Compound; Symmetry; Case; Method; Remark; Result
tetragonal strontium titanium trioxide; -; Mn replacing Ti, charge 0, spin 3/2, about C1 symmetry, nucleus: Sr with 12 O at 2.67 to 2.88 Å, 3.34 Å from the atom with the most spin, mean of 6 alike; PBEsol on HSE06 geometries; "some of the distortion may be the host's own; its structure isn't quite that of the measured centre"; "electric quadrupole coupling constant of strontium-87 2.20 MHz; spin-up minus spin-down electron count in the atom's Voronoi cell 0.003 electrons"
amorphous InGaZnO_x (In/Ga/Zn molar ratio 3/1/1); -; "In atom (bonded to 6 O; 3.91 Å from the defect) at an O vacancy holding one H (charge +1; as H on metal; the missing O was bonded to 4 In; nearest metals In at 2.1 Å, In at 2.2 Å, In at 2.6 Å, In at 2.6 Å and In at 3.7 Å)"; r²SCAN; "not checked against measurements; a learned potential made the glass; without the cell's charged background, about 0.2 eV higher per unit of positive charge; with the core hole its sign may differ"; "In 1s binding energy shift without final-state effects, relative to the In average in the defect-free film -0.07 eV; initial-state indium 1s core-electron binding energy minus that of the same atom without the defect -0.05 eV"
gaseous HfCl4(PMe3); -; name: tetrachloro(trimethylphosphine)hafnium; G0W0@ωB97X-D3(BJ)//ωB97X-D3(BJ); not checked against measurements; "negative of the energy of occupied level 1 relative to vacuum, counted from the highest, degenerate levels grouped 9.8 eV; negative of the energy of occupied level 2 relative to vacuum, counted from the highest, degenerate levels grouped 11.1 eV; negative of the energy of occupied level 3 relative to vacuum, counted from the highest, degenerate levels grouped 11.6 eV; negative of the energy of occupied level 4 relative to vacuum, counted from the highest, degenerate levels grouped 12.2 eV; negative of the energy of occupied level 5 relative to vacuum, counted from the highest, degenerate levels grouped 12.6 eV; negative of the energy of occupied level 6 relative to vacuum, counted from the highest, degenerate levels grouped 12.8 eV"
SiH2I2* → SiHI2* + H* on NiSi(111) (Ni/Si-terminated) with 0.6 nm⁻² of preadsorbed 1,4-diisopropyl-1,4-diazabutadiene; -; 1.54 nm² cell, iPr-dad: 1,4-diisopropyl-1,4-diazabutadiene; harmonic transition-state theory on r2SCAN+rVV10//rev-vdW-DF2; "the same calculation in rev-vdW-DF2 missed its lab check on clean surfaces' barriers; a lower path, on which other bonds change too, may exist; further bonds break past the saddle"; "log10 of the reverse reaction rate per site in s⁻¹ at unit coverages and 300 °C 1.1; log10 γ (reaction probability per gas-phase collision with the surface, no blocking by the layer, 300 °C) 0.0"
OH-functionalized amorphous InGaZnO4 (6.9 groups/nm²); -; "reaction O-H* + O-TaCl4* → (O)2TaCl3* + HCl (later ligand exchange; following O-H* + TaCl5 → O-TaCl4* + HCl; the grafted Ta is bonded to one O and one OH of the surface), 1.16 nm² cell"; transition-state theory on r2SCAN+rVV10; "this method missed its lab check on barriers; a lower path may exist; one patch of a glass that a learned potential made; the products lie above the transition state"; "barrier-crossing rate constant at 100 °C expressed as log10(k/s⁻¹) 4.1; barrier-crossing rate constant at 200 °C expressed as log10(k/s⁻¹) 6.0; barrier-crossing rate constant at 300 °C expressed as log10(k/s⁻¹) 7.3; barrier-crossing rate constant at 400 °C expressed as log10(k/s⁻¹) 8.2"
common salt (NaCl); Fm-3m; in shear on (001) along [110], other stresses relaxed; r²SCAN; -; effective elastic constant of the slowest sound wave at shear strain γ = 28% 2.5 GPa
single adatom of Cu on Al(111) with one quarter of its top-layer sites taken by Si; -; -; r2SCAN+rVV10; "this method missed its lab check on metal adatoms; the added element's arrangement is assumed; one such structure, met by chance"; adsorption energy from the isolated gas-phase atom, surface-incorporated or rearranged configuration -4.065 eV
amorphous gallium zinc oxide with an atomic Ga:Zn ratio of 1:1; -; "Ga atom (with a share of the trapped electrons; neighbours O at 1.85, 1.99 and 2.05 Å; nearest metal Zn at 2.36 Å; 2.46 Å from the defect) at interstitial H (charge -1; as a hydroxyl; nearest metals Ga at 2.5 Å, Ga at 2.6 Å, Zn at 2.6 Å, Zn at 2.9 Å and Zn at 3.4 Å)"; r²SCAN; "such values missed their lab check; a learned potential made the glass; metals trap two of the electrons; includes a lasting rearrangement of the glass"; "C_Q (e²qQ/h) of ⁷¹Ga -42.1 MHz; η (EFG) 0.15"